Simulation summary

Within ωB97M-V/SMD//B3LYP-D4, the cleavage of the Si–Ge bond by aqueous NH2O⁻ in the SiH2(GeH3)-GeH3 cluster model of SiGe (3 additional explicit H₂O, etchant at 1 mol L⁻¹, associative reaction path) (remark: this method missed its lab check; ωB97M-V's barriers for Ge and SiGe are far above those from measured etch rates) is found to have a gas-phase electronic term ΔE‡_gas of the Gibbs energy of activation at 25 °C of -72.9 kJ mol⁻¹, a ZPE contribution to ΔG‡ at 25 °C of -5.8 kJ mol⁻¹ and a thermal enthalpy part of the Gibbs energy barrier at 25 °C of 2.4 kJ mol⁻¹.
the aqueous cleavage of the Si-O bond of Si(OSiH3)(OH)2-OSiH3 (a cluster model of SiO2) by F⁻ (6 further explicit waters, etchant at 1 mol/L, associative path) was studied in ωB97M-V/SMD//B3LYP-D4 (remark: this method missed its lab check), where its gas-phase electronic term ΔE‡_gas of the Gibbs energy of activation at 25 °C equals -88.6 kJ mol⁻¹, its continuum solvation contribution to the Gibbs energy of activation at 25 °C equals 72.8 kJ mol⁻¹, its ZPE contribution to ΔG‡ at 25 °C equals 11.9 kJ mol⁻¹, its thermal enthalpy part of the Gibbs energy barrier at 25 °C equals -4.9 kJ mol⁻¹ and its activation entropy term −TΔS‡ at 25 °C equals 67.6 kJ mol⁻¹.
the aqueous oxidation of the Si-H bond of SiH-H on an edge of a ten-atom cage cut from silicon and capped with H, as on a (100) face (a cluster model of silicon) by H2O2 with F⁻ (stepwise oxidation mechanism, with 3 additional explicit waters, etchant as a preformed complex at 1 M) was studied in ωB97M-V/SMD//B3LYP-D4 (remark: this method missed its lab check), where its gas-phase electronic term ΔE‡_gas of the Gibbs energy of activation at 25 °C equals -2.7 kJ mol⁻¹, its continuum solvation contribution to the Gibbs energy of activation at 25 °C equals 85.7 kJ mol⁻¹, its ZPE contribution to ΔG‡ at 25 °C equals -8.8 kJ mol⁻¹, its thermal enthalpy part of the Gibbs energy barrier at 25 °C equals 1.7 kJ mol⁻¹ and its activation entropy term −TΔS‡ at 25 °C equals 50.7 kJ mol⁻¹.
the cleavage of the In–O bond by aqueous HF2⁻ in the In(OH)F(H2O)-OIn(OH)2(H2O) cluster model of In2O3 (1 M etchant, 3 more waters treated explicitly, bond from the metal to the incoming group forms first) was studied in ωB97M-V/SMD//B3LYP-D4 (remark: this method missed its lab check; the metal has fewer neighbors than in many solids, so may react far more easily than its film; the metal may hold too few waters; ωB97M-V's barriers on metals are below measured ones; forms with a further bridge, which can be much lower, were left out), where its gas-phase electronic term ΔE‡_gas of the Gibbs energy of activation at 25 °C equals 61.2 kJ mol⁻¹, its continuum solvation contribution to the Gibbs energy of activation at 25 °C equals -5.1 kJ mol⁻¹, its ZPE contribution to ΔG‡ at 25 °C equals -7.9 kJ mol⁻¹, its thermal enthalpy part of the Gibbs energy barrier at 25 °C equals 2.7 kJ mol⁻¹ and its activation entropy term −TΔS‡ at 25 °C equals -8.7 kJ mol⁻¹.
Ti(OSiH3)2(OH)-OSiH3 (cluster model of titanium silicate) undergoing acid hydrolysis of its Ti-O bond by H3O⁺ in water (hydrolytic pathway, 1 M etchant, 3 added explicit waters) was studied in ωB97M-V/SMD//B3LYP-D4 (remark: this method missed its lab check; the metal has fewer neighbors than in many solids, so may react far more easily than its film; the metal may hold too few waters; ωB97M-V's barriers on metals are below measured ones; forms with a further bridge, which can be much lower, were left out), where its gas-phase electronic term ΔE‡_gas of the Gibbs energy of activation at 25 °C equals 58.7 kJ mol⁻¹, its continuum solvation contribution to the Gibbs energy of activation at 25 °C equals 2.4 kJ mol⁻¹, its ZPE contribution to ΔG‡ at 25 °C equals -6.0 kJ mol⁻¹, its thermal enthalpy part of the Gibbs energy barrier at 25 °C equals -2.0 kJ mol⁻¹ and its activation entropy term −TΔS‡ at 25 °C equals 4.0 kJ mol⁻¹.
the aqueous cleavage of the Si-O bond of Si(CF3)(OH)2-OSiH3 (a cluster model of a low-k film or a silane's monolayer) by HF with H3O⁺ (3 further explicit waters, etchant at 1 mol/L, its parts already together, associative path) was studied in ωB97M-V/SMD//B3LYP-D4 (remark: this method missed its lab check), where its gas-phase electronic term ΔE‡_gas of the Gibbs energy of activation at 25 °C equals 5.2 kJ mol⁻¹, its continuum solvation contribution to the Gibbs energy of activation at 25 °C equals -39.3 kJ mol⁻¹, its ZPE contribution to ΔG‡ at 25 °C equals 13.5 kJ mol⁻¹, its thermal enthalpy part of the Gibbs energy barrier at 25 °C equals -2.0 kJ mol⁻¹ and its activation entropy term −TΔS‡ at 25 °C equals 60.3 kJ mol⁻¹.